At the SG4 level, a palladium-for-copper substitution (Pd_Cu) in BaCu2Al3 (space group P6/mmm) (1 in every 12 substituted) shows a density of states within about 0.4 eV of the Fermi energy of 0.384 states/eV per atom.
According to OFR2, TiCo4Au (space group F-43m) (remark: doubtful) has a density of states within about 0.4 eV of the Fermi energy of 1.146 states/eV per atom, a spin polarization near the Fermi level of -61.30 % and a maximum local spin moment of 1.526 Bohr magnetons.
According to r2SCAN+rVV10, a zirconium-for-niobium substitution (Zr_Nb) in Nb2C (space group P-3m1) (1 in every 18 substituted) has a density of states within about 0.4 eV of the Fermi energy of 0.448 states/eV per atom.
According to SOGGA, a gold-for-thallium substitution (Au_Tl) in YPdTl (space group P31m) (1 in every 9 substituted) has a density of states within about 0.4 eV of the Fermi energy of 0.631 states/eV per atom.